[detailed balance with unit sticking on r2SCAN+rVV10//rev-vdW-DF2] Ni(Me-amd)2 adsorbed on Ni(111), Me-amd: N,N'-dimethylacetamidinate (remark: the same calculation in rev-vdW-DF2 missed its lab check on binding energies): base-10 logarithm of the desorption rate constant in s⁻¹ at 200 °C = -15.9, base-10 logarithm of the desorption rate constant in s⁻¹ at 300 °C = -8.9, base-10 logarithm of the desorption rate constant in s⁻¹ at 400 °C = -4.0
[ωB97M-V//r2SCAN+rVV10] amorphous HfF4, reaction Hf(CH3)4* → Hf vacancy + Hf(CH3)4(g) at a top Hf atom (originally bonded to 6 F), 1.39 nm² cell (remark: not checked against measurements; one site of one small amorphous model): energy to desorb the etch product = 1.99 eV
[r2SCAN-D4//ωB97X-D3(BJ)] the gas-phase dissociation SbF3 → SbF2 + F (remark: not checked against measurements): BDE(0 K) = 4.98 eV
[r2SCAN-D4/SMD//B3LYP-D4] hydrolysis of the Si–H bond of the silicon cluster model Si(SiH₃)₂(OH)-H in water, pure water, 3 explicit water molecules added, via the associative pathway (remark: this method missed its lab check; in ωB97M-V/SMD it lies below a neighboring minimum, so is no barrier from that side): ΔG‡(TS1) relative to separated reactants (Si–O formation + 2 H transfers, 25 °C) = 74.4 kJ mol⁻¹
[r2SCAN+rVV10] Si(110) with each topmost Si atom capped by a single H, band of the bend of SiH bonded to three Si (8 modes per cell) at the reacting site after the step Si-H* + MoO2Cl2 → Si-MoO2Cl* + HCl, 1.3 nm² surface cell (remark: the product may have lower forms): ω_harm (lowest mode of the band) = 603 cm^-1, position of the band's highest-lying mode in the harmonic approximation = 652 cm^-1
[optB88-vdW//r2SCAN+rVV10] amorphous SiO₂ with 4.1 OH/nm², HfCl4 adsorbed on a full inhibitor layer of benzotriazole (bound by benzotriazole + OH* → C6H4N3* + H2O; 2.1 per nm²), surface cell area 1.45 nm² (remark: not checked against measurements; one patch of a glass that a learned potential made; the slab has a lower form): non-dissociative adsorption energy (negative if bound) = -1.17 eV
[ωB97M-V//ωB97X-D3(BJ)] gas-phase dissociation BH2Me → BHMe + H (remark: not checked against measurements): BDE(0 K) = 4.47 eV
[ωB97M-V//ωB97X-D3(BJ)] gaseous CHF2CF2OCHCF3 (remark: not checked against measurements): adiabatic ionization energy (AIE) = 8.31 eV
[r2SCAN-D4/SMD//B3LYP-D4 with no outer waters] aqueous conversion of [Ti(C2H5NO2)(OH)3(H2O)2]⁺ (distorted octahedral, singlet, ligand bound by 1 carboxyl O, protonated at amine N) to [Ti(C2H4NO2)(OH)2(H2O)2]⁺ (octahedral, singlet, ligand bound by 1 amine N and 1 carboxyl O), balanced by liquid water; ligand, in any protonation state: glycinate (remark: not checked against measurements): standard free energy change ΔG° at 25 °C = 10.0 kJ mol⁻¹
[optB88-vdW//rev-vdW-DF2] reaction AlH2(dmap)* → AlH2* + dmap* on Al/Ni-terminated NiAl(110), dmap: 1-dimethylamino-2-propoxide (remark: the same calculation in rev-vdW-DF2 missed its lab check; only an estimate, as no saddle converged): ETS − EIS, with the adsorbed reactant as initial state = 1.59 eV, saddle-point energy with respect to the gaseous reactant = -0.58 eV
[r²SCAN] Ti in place of Al at the Σ = 5 (310) symmetric tilt grain boundary (tilt axis [001]) in θ-CuAl₂, 0.91 nm² per solute atom (remark: not checked against measurements): Δ(2γ_int) per solute atom in the Rice-Wang model, solute in the as-cleaved position (negative = embrittling) = 0.58 eV, work of separation with solute minus that without, per area (solute not moved to another surface site after cleavage) = 0.10 J/m^2, energy to transfer the solute from a substitutional site in bulk CuAl₂ to the free-surface site where cleavage leaves it = 0.07 eV
[optB88-vdW//rev-vdW-DF2] reaction Rh(cod)(Cp)* + O* → Rh(cod)* + cyclo[CH(O)CHCHCHCH]* on Rh(111), cod: 1,5-cyclooctadiene (remark: this method puts whole depositions too far uphill): reaction energy E_rxn, non-interacting separate adsorbates = -1.13 eV
[r²SCAN] Al₂Ti in Cmmm, Al interstitial, axes labelled so that a is shorter than b (remark: not checked against measurements): migration volume along b = 3.8 Å³, harmonic transition state theory (hTST) attempt frequency for jumps along b = 11 THz, modulus of the imaginary phonon frequency at the saddle-point configuration, jump along [010] = 5.2 THz
[r²SCAN] wurtzite ZnO with La on 4.17% of the cation sites and compensating vacancies on 2.08% of the cation sites, stress-free, one quasi-random Zn45La2O48 cell, single domain (remark: not checked against measurements): elastic modulus C11 = 182 GPa, elastic modulus C12 = 111 GPa, elastic modulus C13 = 96 GPa, elastic modulus C33 = 193 GPa, elastic modulus C44 = 35 GPa
[B3LYP-D4/C-PCM with 12 explicit outer waters] [Cr(OH)₂(H₂O)₄]⁺ in aqueous solution, octahedral coordination, spin quartet: mean Cr–O(hydroxo) distance = 1.935 Å, mean bond length ⟨Cr–Ow⟩ = 2.046 Å, mean number of solute–H···OH₂ hydrogen bonds to the outer waters = 9.3, mean number of hydrogen bonds donated to the solute by outer-shell water molecules = 5
[HSE06 on r2SCAN geometries] amorphous InGaZnO₄ cooled from the melt at 270 K/ps, O atom (bonded to 2 Ga and 2 Zn at 1.84 to 2.11 Å), quenched, defect-free, sample ID 2 (remark: such values missed their lab check; a learned potential made the glass; the sign means little, as η is near 1): C_Q(¹⁷O) = -2.61 MHz
[rev-vdW-DF2//r2SCAN+rVV10] amorphous Al₂O₃ with 7.2 OH/nm², reaction O-[C3H9Si]* + MoCp2H2 → O-MoH(C5H5)2* + [C3H9Si]H (MoCp2H2 = bis(cyclopentadienyl)dihydridomolybdenum) at a full inhibitor layer of (dimethylamino)trimethylsilane (bound by SiMe3(NMe2) + H* → SiC3H9* + C2H7N; 2.7 per nm²), surface cell area 1.11 nm² (remark: not checked against measurements; from a constrained structure, not a true saddle; one patch of a glass that a learned potential made; the slab has a lower form): transition-state level, with the zero of energy at the separated reactants = 2.98 eV, Ea from the adsorbed state = 3.57 eV
[ωB97M-V//ωB97X-D3(BJ)] gas-phase dissociation SnHMe2 → SnHMe + CH3 (remark: not checked against measurements): BDE(0 K) = 1.72 eV
[r²SCAN] Ru in P6₃/mmc, tensile axis [0001], superimposed isotropic tension held at 2 GPa, remaining stresses relaxed, with the hydrostatically expanded crystal as the stress and strain reference (remark: past the first instability in r2SCAN): true stress at 22.5% tensile strain = 49.7 GPa
[r2SCAN+rVV10] CF₂ bound to hydroxylated monoclinic HfO₂(001), areal density of bridging OH 7.6/nm², coverage 0.95 per nm², reacted: split into CF (on Hf and O) and F (on Hf), 1 C-F bond opened (remark: not checked against measurements; other products may be lower): reactive adsorption energy relative to the gas-phase molecule (negative = exothermic) = -2.98 eV
[RPBE] bcc Mo(110) / Y-terminated C15 Al2Y(111) junction, listed bottom to top, common cell with 23:6 surface unit cells, peak strain 1.5%, successive crystals' close-packed directions rotated 9° (remark: the same calculation in r2SCAN missed its lab check; an idealized interface): adhesion work of Al₂Y atop Mo = 2.36 J/m^2
[rev-vdW-DF2//r2SCAN+rVV10] otherwise clean Si(001)-2×1 with one C atom replacing the atom at the nearest equivalent top site not bonded to the site, reaction H* + H* → H2(g) (recombinative desorption) at the two atoms of one dimer (Si-H and Si-H), 2.36 nm² supercell (remark: r2SCAN+rVV10 missed its lab check on barriers): forward reaction barrier, Ea,fwd = 2.31 eV, reverse activation energy from the adsorbed products = 0.52 eV
[RPBE on rev-vdW-DF2 geometries] lone Ir atom on a substrate-free pristine 1H-TaS₂ single layer (remark: the same calculation in r2SCAN+rVV10 missed its lab check): binding energy at the global-minimum site with respect to the free atom, positive if bound = 5.32 eV, ΔETS for atom permeation, referenced to the gas-phase atom = -2.07 eV
[r²SCAN] amorphous In-Ga-Zn oxide (In:Ga:Zn = 2:2:1), O atom (bonded to 2 In, 1 Ga and 1 Zn at 1.85 to 2.17 Å), defect-free, quenched sample 4 (remark: such values missed their lab check; a learned potential made the glass): C_Q(¹⁷O) = 1.94 MHz, EFG asymmetry parameter η = 0.20